Simulation summary

Formula, Case, Method, Remark, Fermi-referenced Cu 2p3/2 XPS binding energy calibrated to a single measured peak [eV], ΔBE(Cu 2p3/2) vs. the substrate peak [eV]
clean Cu(111) surface, "surface Cu atom (bonded to 9 Cu, and to Hf of the adsorbate; 0.2 Å below the adsorbate-free surface's top heavy atom) beside intact adsorbed HfCl4, adsorbed at a surface density of 1.14 × 10¹⁴ per cm²", RPBE ΔSCF on r2SCAN+rVV10 geometries, "its lab check passed, but had no case like this", 933.22, 0.41